At the r2SCAN level, Ba3C3IrN3 (P63/m) shows a bulk modulus B of 55 GPa.
According to an independent-particle absorption spectrum (r2SCAN, shifted to HSE06's gap), garnet-type Ga3La3O12Sc2 has an E(α = 1 μm⁻¹) of 5.08 eV, a static birefringence Δn (IPA) of 0.000, a variation of the optical absorption onset with polarisation of 0.00 eV, an independent-particle refractive index in the long-wavelength limit of 1.93, an independent-particle electronic dielectric constant of 3.74 and an optical absorption coefficient α at 589 nm of 0.00 per μm.